KGaI4 (potassium gallium iodide) in P2_1/c; r2SCAN+rVV10; nearest-neighbour Ga–I distance 2.56 Å; nearest-neighbour K–I distance 3.51 Å
BaV2(P2O7)2 in P-1; HSE06; maximum absolute local magnetic moment on V (atomic-sphere integration) 1.54 Bohr magnetons
RbUBS4 in P21/m; r2SCAN; ΔE_f -1.36 eV per atom
NdPmAl2O6 in Imm2; r2SCAN; mean atomic volume 10.6 Å³ per atom
Ag2AsS2 in Pc; r2SCAN; linear pressure coefficient of E_g -9.1 meV/GPa; theoretical volume deformation potential of the band gap a_V 0.41 eV; theoretical slope of the minimum direct gap vs. ln(V/V_0) -0.04 eV; bulk modulus B 44.8 GPa
ZrMnSb2 (zirconium manganese antimonide) in C2/m; r2SCAN; net magnetization 0.00 μB/atom
ε-NbN in P63/mmc; r2SCAN; density of states at the Fermi energy 0.13 per eV per atom
ScHfTi2As2 (scandium hafnium titanium arsenide) in I4mm; r2SCAN; As 4s orbital occupancy per atom 1.5; mean energy of the filled arsenic 4s states measured from the Fermi level -12.07 eV; As 4p orbital occupancy per atom 3.9; mean energy of the filled arsenic 4p states measured from the Fermi level -4.19 eV